At the SG4 level, rhombohedral Cu2V6TiTa3 (R3m) (remark: doubtful: it includes the strain energy of another functional's geometry) shows a formation energy from the elements of 0.00 eV/atom.
According to r2SCAN+D3(BJ), hexagonal ZnCdMgSe3 (P63mc) has a formation energy from the elements of -0.98 eV/atom.
At the PET-OMAD-S (machine-learned potential) level, trigonal Ga2BaGe2 (P-3m1) shows a formation energy from the elements of -0.35 eV/atom.
According to PET-OMAD-S+D3(BJ) (machine-learned potential), orthorhombic AlGaSe3 (Cmc21) has a formation energy from the elements of -0.59 eV/atom.
At the PBEsol level, orthorhombic PdNiPt4Fe8 (Amm2) shows a formation energy from the elements of -0.02 eV/atom.
At the PBEsol level, orthorhombic VTa4Si (Amm2) shows a formation energy from the elements of -0.15 eV/atom.
According to r2SCAN+D3(BJ)-ATM, tetragonal AlZnPd2Sr (I-4m2) has a formation energy from the elements of -0.64 eV/atom.
According to MACE-MPA-0 (machine-learned potential), B19 PtV (Pmma) has a formation energy from the elements of -0.54 eV/atom.
According to PBEsol, HfZr2O (C2) has a formation energy from the elements of -1.48 eV/atom.
At the HSE06 level, KBiTe2 (R-3m) shows a formation energy from the elements of -0.69 eV/atom.
At the TM level, orthorhombic ordered CsFe2Sb1.5P0.5 (Amm2) (remark: doubtful: it includes the strain energy of another functional's geometry) shows a formation energy from the elements of -0.10 eV/atom.
At the rSCAN level, tetragonal In2SbBi (I-42d) (remark: doubtful: it includes the strain energy of another functional's geometry) shows a formation energy from the elements of -0.16 eV/atom.
At the PET-OMat-S (machine-learned potential) level, CaRh2Ge2 (P4/nmm) shows a formation energy from the elements of -0.73 eV/atom.
According to rev-vdW-DF2, rhombohedral ZrTl2Br6 (R-3) has a formation energy from the elements of -1.44 eV/atom.
At the MACE-MPA-0 (machine-learned potential) level, orthorhombic ordered Cd0.75Zn0.25O (Cmmm) shows a formation energy from the elements of -1.19 eV/atom.
According to HSE06, KNa2H3Cl6 (C2/m) has a formation energy from the elements of -1.25 eV/atom.